{"formula": "amorphous In-Zn oxide (In:Zn = 1:3)", "case": "In atom (neighbours O at 2.08, 2.12, 2.14, 2.19 and 2.28 Å; nearest metal Zn at 3.06 Å; 5.3 Å from the defect) at an O vacancy (charge +1; the missing O was bonded to 2 In and 2 Zn; nearest metals In at 2.0 Å, Zn at 2.4 Å, In at 2.5 Å, Zn at 2.7 Å and Zn at 2.8 Å)", "xc": "r²SCAN", "remark": "not checked against measurements; a learned potential made the glass; it may ionize in a larger cell; this method's Ga and In couplings were 30 to 70% too small in two measured radicals; the isotropic part lacks core polarization; this form is never the stable one in HSE06", "isotropic hyperfine constant A_iso of ¹¹⁵In [MHz]": 153, "smallest-magnitude principal value of the ¹¹⁵In hyperfine tensor [MHz]": 150, "¹¹⁵In A-tensor principal value (middle by absolute value) [MHz]": 150, "largest-magnitude principal value of the ¹¹⁵In hyperfine tensor [MHz]": 158}
{"formula": "InGaZnO4 in the amorphous phase", "case": "In atom (neighbours O at 2.11, 2.12, 2.17, 2.18, 2.24 and 2.51 Å; nearest metal Ga at 3.08 Å; 5.15 Å from the defect) at an O vacancy holding one H (charge 0; as H on metal; the missing O was bonded to 2 Ga and 1 Zn; nearest metals Zn at 1.8 Å, Ga at 1.9 Å, Ga at 1.9 Å, Zn at 3.2 Å and In at 3.3 Å)", "xc": "LAK on r2SCAN geometries", "remark": "not checked against measurements; a learned potential made the glass; it may ionize in a larger cell; the isotropic part lacks core polarization; this form is never the stable one in HSE06", "isotropic hyperfine constant A_iso of ¹¹⁵In [MHz]": 198, "smallest-magnitude principal value of the ¹¹⁵In hyperfine tensor [MHz]": 194, "¹¹⁵In A-tensor principal value (middle by absolute value) [MHz]": 194, "largest-magnitude principal value of the ¹¹⁵In hyperfine tensor [MHz]": 207}
{"formula": "amorphous phase of In-Ga-Zn-O with 2:1:2 cation stoichiometry", "case": "In atom (neighbours O at 2.11, 2.13, 2.13, 2.28, 2.32 and 2.38 Å; nearest metal Ga at 3.06 Å; 5.18 Å from the defect) at an O vacancy (charge +1; the missing O was bonded to 1 In, 1 Ga and 1 Zn; nearest metals Ga at 1.8 Å, Zn at 1.9 Å, In at 2.4 Å, Zn at 3.3 Å and Zn at 3.4 Å)", "xc": "HSE06 on r2SCAN geometries", "remark": "not checked against measurements; a learned potential made the glass; this method's Ga and In couplings were 30 to 70% too small in two measured radicals; the isotropic part lacks core polarization; this form is never the stable one in HSE06", "isotropic hyperfine constant A_iso of ¹¹⁵In [MHz]": 29.8, "smallest-magnitude principal value of the ¹¹⁵In hyperfine tensor [MHz]": 28.9, "¹¹⁵In A-tensor principal value (middle by absolute value) [MHz]": 29.0, "largest-magnitude principal value of the ¹¹⁵In hyperfine tensor [MHz]": 31.5}
{"formula": "a-InZnO (In:Zn = 1:2)", "case": "In atom (neighbours O at 2.10, 2.17, 2.21, 2.23, 2.28 and 2.31 Å; H at 2.30 Å; nearest metal Zn at 3.03 Å; 2.3 Å from the defect) at interstitial H (charge 0; as H on metal; nearest metals Zn at 1.7 Å, Zn at 1.8 Å, In at 2.3 Å, In at 2.7 Å and Zn at 3.5 Å)", "xc": "r²SCAN", "remark": "a learned potential made the glass; this method's Ga and In couplings were 30 to 70% too small in two measured radicals; the isotropic part lacks core polarization; this form is never the stable one in HSE06", "isotropic hyperfine constant A_iso of ¹¹⁵In [MHz]": -85.0, "smallest-magnitude principal value of the ¹¹⁵In hyperfine tensor [MHz]": -80.0, "¹¹⁵In A-tensor principal value (middle by absolute value) [MHz]": -86.0, "largest-magnitude principal value of the ¹¹⁵In hyperfine tensor [MHz]": -88.0}
{"formula": "amorphous phase of In-Ga-Zn-O with 5:1:6 cation stoichiometry", "case": "In atom (neighbours O at 2.07, 2.07, 2.08 and 2.15 Å; nearest metal In at 3.11 Å; 2.02 Å from the defect) at an O vacancy (charge +1; the missing O was bonded to 2 In and 2 Zn; nearest metals Zn at 2.0 Å, In at 2.0 Å, In at 2.1 Å, Zn at 2.2 Å and Zn at 3.1 Å)", "xc": "HSE06 on r2SCAN geometries", "remark": "not checked against measurements; a learned potential made the glass; it may ionize in a larger cell; this method's Ga and In couplings were 30 to 70% too small in two measured radicals; the isotropic part lacks core polarization; this form is never the stable one in HSE06", "isotropic hyperfine constant A_iso of ¹¹⁵In [MHz]": 315, "smallest-magnitude principal value of the ¹¹⁵In hyperfine tensor [MHz]": 299, "¹¹⁵In A-tensor principal value (middle by absolute value) [MHz]": 302, "largest-magnitude principal value of the ¹¹⁵In hyperfine tensor [MHz]": 343}
{"formula": "amorphous In-Ga oxide (In:Ga = 2:1)", "case": "In atom (neighbours O at 2.10, 2.15, 2.16, 2.20, 2.25 and 2.46 Å; nearest metal In at 3.13 Å; 5.1 Å from the defect) at an O vacancy (charge +1; the missing O was bonded to 2 In and 1 Ga; nearest metals In at 1.8 Å, In at 2.1 Å, Ga at 2.6 Å, Ga at 3.2 Å and Ga at 3.4 Å)", "xc": "r²SCAN", "remark": "not checked against measurements; a learned potential made the glass; this method's Ga and In couplings were 30 to 70% too small in two measured radicals; the isotropic part lacks core polarization; this form is never the stable one in HSE06", "isotropic hyperfine constant A_iso of ¹¹⁵In [MHz]": 141, "smallest-magnitude principal value of the ¹¹⁵In hyperfine tensor [MHz]": 137, "¹¹⁵In A-tensor principal value (middle by absolute value) [MHz]": 137, "largest-magnitude principal value of the ¹¹⁵In hyperfine tensor [MHz]": 149}
{"formula": "amorphous In-Ga-Zn oxide (In:Ga:Zn = 3:2:1)", "case": "In atom (neighbours O at 2.08, 2.14, 2.16, 2.16 and 2.25 Å; nearest metal Zn at 3.07 Å; 4.17 Å from the defect) at an O vacancy holding one H (charge 0; as H on metal; the missing O was bonded to 1 In, 1 Ga and 1 Zn; nearest metals Zn at 1.9 Å, Ga at 1.9 Å, In at 2.2 Å, Ga at 3.3 Å and Ga at 3.8 Å)", "xc": "HSE06 on r2SCAN geometries", "remark": "not checked against measurements; a learned potential made the glass; this method's Ga and In couplings were 30 to 70% too small in two measured radicals; the isotropic part lacks core polarization; this form is never the stable one in HSE06", "isotropic hyperfine constant A_iso of ¹¹⁵In [MHz]": 113, "smallest-magnitude principal value of the ¹¹⁵In hyperfine tensor [MHz]": 109, "¹¹⁵In A-tensor principal value (middle by absolute value) [MHz]": 109, "largest-magnitude principal value of the ¹¹⁵In hyperfine tensor [MHz]": 119}
{"formula": "amorphous phase of In-Ga-Zn-O with 3:1:2 cation stoichiometry", "case": "In atom (neighbours O at 2.04, 2.13, 2.16, 2.26, 2.33 and 2.37 Å; nearest metal Zn at 3.03 Å; 3.87 Å from the defect) at interstitial H (charge 0; as H on metal; nearest metals Zn at 1.7 Å, Zn at 1.8 Å, Zn at 3.0 Å, In at 3.6 Å and In at 3.7 Å)", "xc": "HSE06 on r2SCAN geometries", "remark": "a learned potential made the glass; the structure isn't a minimum in HSE06; this method's Ga and In couplings were 30 to 70% too small in two measured radicals; the isotropic part lacks core polarization; this form is never the stable one in HSE06", "isotropic hyperfine constant A_iso of ¹¹⁵In [MHz]": -60.7, "smallest-magnitude principal value of the ¹¹⁵In hyperfine tensor [MHz]": -60.1, "¹¹⁵In A-tensor principal value (middle by absolute value) [MHz]": -60.7, "largest-magnitude principal value of the ¹¹⁵In hyperfine tensor [MHz]": -61.4}
{"formula": "amorphous In-Ga-Zn oxide (In:Ga:Zn = 2:1:1)", "case": "In atom (neighbours O at 2.13, 2.15, 2.16, 2.17, 2.21 and 2.56 Å; nearest metal Ga at 3.03 Å; 4.56 Å from the defect) at an O vacancy (charge +1; the missing O was bonded to 1 In, 1 Ga and 1 Zn; nearest metals Ga at 1.6 Å, In at 2.3 Å, Zn at 2.6 Å, Ga at 3.4 Å and Zn at 3.5 Å)", "xc": "LAK on r2SCAN geometries", "remark": "not checked against measurements; a learned potential made the glass; the isotropic part lacks core polarization; this form is never the stable one in HSE06", "isotropic hyperfine constant A_iso of ¹¹⁵In [MHz]": 38.4, "smallest-magnitude principal value of the ¹¹⁵In hyperfine tensor [MHz]": 37.1, "¹¹⁵In A-tensor principal value (middle by absolute value) [MHz]": 37.2, "largest-magnitude principal value of the ¹¹⁵In hyperfine tensor [MHz]": 41.0}
{"formula": "amorphous phase of In-Ga-Zn-O with 10:1:1 cation stoichiometry", "case": "In atom (neighbours O at 2.00, 2.10, 2.20, 2.22 and 2.30 Å; nearest metal In at 3.18 Å; 2.34 Å from the defect) at an O vacancy (charge +1; the missing O was bonded to 3 In and 1 Ga; nearest metals Ga at 1.9 Å, In at 2.3 Å, In at 2.5 Å, In at 2.8 Å and In at 3.5 Å)", "xc": "r²SCAN", "remark": "not checked against measurements; a learned potential made the glass; this method's Ga and In couplings were 30 to 70% too small in two measured radicals; the isotropic part lacks core polarization; this form is never the stable one in HSE06", "isotropic hyperfine constant A_iso of ¹¹⁵In [MHz]": 163, "smallest-magnitude principal value of the ¹¹⁵In hyperfine tensor [MHz]": 140, "¹¹⁵In A-tensor principal value (middle by absolute value) [MHz]": 145, "largest-magnitude principal value of the ¹¹⁵In hyperfine tensor [MHz]": 203}
{"formula": "amorphous phase of In-Ga-Zn-O with 2:1:3 cation stoichiometry", "case": "In atom (neighbours O at 2.07, 2.16, 2.26, 2.29 and 2.60 Å; nearest metal Zn at 2.97 Å; 1.76 Å from the defect) with the most spin in its sphere at an O vacancy (charge +1; the missing O was bonded to 2 In and 2 Zn; nearest metals In at 1.8 Å, Zn at 1.8 Å, Zn at 2.4 Å, In at 2.4 Å and Zn at 3.7 Å)", "xc": "HSE06 on r2SCAN geometries", "remark": "not checked against measurements; a learned potential made the glass; it may ionize in a larger cell; this method's Ga and In couplings were 30 to 70% too small in two measured radicals; the isotropic part lacks core polarization; this form is never the stable one in HSE06", "isotropic hyperfine constant A_iso of ¹¹⁵In [MHz]": 3551, "smallest-magnitude principal value of the ¹¹⁵In hyperfine tensor [MHz]": 3462, "¹¹⁵In A-tensor principal value (middle by absolute value) [MHz]": 3467, "largest-magnitude principal value of the ¹¹⁵In hyperfine tensor [MHz]": 3723}
{"formula": "amorphous In-Ga-Zn oxide (In:Ga:Zn = 4:1:1)", "case": "In atom (neighbours O at 2.05, 2.09 and 2.14 Å; nearest metal Zn at 3.14 Å; 1.86 Å from the defect) with the most spin in its sphere at an O vacancy holding one H (charge 0; as H on metal; the missing O was bonded to 1 In and 2 Ga; nearest metals In at 1.9 Å, Zn at 2.0 Å, In at 2.4 Å, In at 2.5 Å and Ga at 3.4 Å)", "xc": "r²SCAN", "remark": "not checked against measurements; a learned potential made the glass; the structure isn't a minimum in HSE06; this method's Ga and In couplings were 30 to 70% too small in two measured radicals; the isotropic part lacks core polarization; this form is never the stable one in HSE06", "isotropic hyperfine constant A_iso of ¹¹⁵In [MHz]": 3457, "smallest-magnitude principal value of the ¹¹⁵In hyperfine tensor [MHz]": 3360, "¹¹⁵In A-tensor principal value (middle by absolute value) [MHz]": 3367, "largest-magnitude principal value of the ¹¹⁵In hyperfine tensor [MHz]": 3644}
{"formula": "a-InGaO (In:Ga = 3:1)", "case": "In atom (neighbours O at 2.07, 2.07, 2.16, 2.29 and 2.29 Å; nearest metal Ga at 3.01 Å; 2.13 Å from the defect) at an O vacancy (charge +1; the missing O was bonded to 2 In and 1 Ga; nearest metals Ga at 1.8 Å, In at 2.1 Å, In at 2.7 Å, In at 2.9 Å and In at 3.7 Å)", "xc": "LAK on r2SCAN geometries", "remark": "not checked against measurements; a learned potential made the glass; the isotropic part lacks core polarization; this form is never the stable one in HSE06", "isotropic hyperfine constant A_iso of ¹¹⁵In [MHz]": 257, "smallest-magnitude principal value of the ¹¹⁵In hyperfine tensor [MHz]": 228, "¹¹⁵In A-tensor principal value (middle by absolute value) [MHz]": 232, "largest-magnitude principal value of the ¹¹⁵In hyperfine tensor [MHz]": 311}
{"formula": "amorphous phase of In-Ga-Zn-O with 1:4:1 cation stoichiometry", "case": "In atom (neighbours O at 2.10, 2.13, 2.14, 2.15 and 2.18 Å; nearest metal Ga at 2.98 Å; 7.6 Å from the defect) at an O vacancy holding one H (charge 0; as H on metal; the missing O was bonded to 1 In, 1 Ga and 2 Zn; nearest metals Zn at 1.7 Å, Zn at 1.9 Å, Ga at 2.2 Å, In at 2.4 Å and Ga at 3.5 Å)", "xc": "HSE06 on r2SCAN geometries", "remark": "not checked against measurements; a learned potential made the glass; this method's Ga and In couplings were 30 to 70% too small in two measured radicals; the isotropic part lacks core polarization; this form is never the stable one in HSE06", "isotropic hyperfine constant A_iso of ¹¹⁵In [MHz]": 70.9, "smallest-magnitude principal value of the ¹¹⁵In hyperfine tensor [MHz]": 68.2, "¹¹⁵In A-tensor principal value (middle by absolute value) [MHz]": 68.7, "largest-magnitude principal value of the ¹¹⁵In hyperfine tensor [MHz]": 75.9}
{"formula": "a-InGaO (In:Ga = 1:2)", "case": "In atom (neighbours O at 2.04, 2.09, 2.17, 2.17 and 2.25 Å; nearest metal Ga at 3.14 Å; 4.07 Å from the defect) at interstitial H (charge 0; as H on metal; nearest metals Ga at 2.0 Å, Ga at 2.7 Å, Ga at 2.8 Å, Ga at 3.0 Å and Ga at 3.1 Å)", "xc": "LAK on r2SCAN geometries", "remark": "a learned potential made the glass; the isotropic part lacks core polarization; this form is never the stable one in HSE06", "isotropic hyperfine constant A_iso of ¹¹⁵In [MHz]": 44.0, "smallest-magnitude principal value of the ¹¹⁵In hyperfine tensor [MHz]": 41.9, "¹¹⁵In A-tensor principal value (middle by absolute value) [MHz]": 42.1, "largest-magnitude principal value of the ¹¹⁵In hyperfine tensor [MHz]": 47.9}
{"formula": "amorphous phase of In-Ga-Zn-O with 2:3:1 cation stoichiometry", "case": "In atom (neighbours O at 2.11, 2.12, 2.14, 2.21, 2.31 and 2.40 Å; nearest metal Ga at 2.94 Å; 2.97 Å from the defect) at interstitial H (charge 0; as H on metal; nearest metals Zn at 1.9 Å, Zn at 1.9 Å, In at 2.8 Å, In at 3.0 Å and Ga at 3.2 Å)", "xc": "HSE06 on r2SCAN geometries", "remark": "a learned potential made the glass; this method's Ga and In couplings were 30 to 70% too small in two measured radicals; the isotropic part lacks core polarization; this form is never the stable one in HSE06", "isotropic hyperfine constant A_iso of ¹¹⁵In [MHz]": -31.2, "smallest-magnitude principal value of the ¹¹⁵In hyperfine tensor [MHz]": -30.2, "¹¹⁵In A-tensor principal value (middle by absolute value) [MHz]": -31.3, "largest-magnitude principal value of the ¹¹⁵In hyperfine tensor [MHz]": -32.1}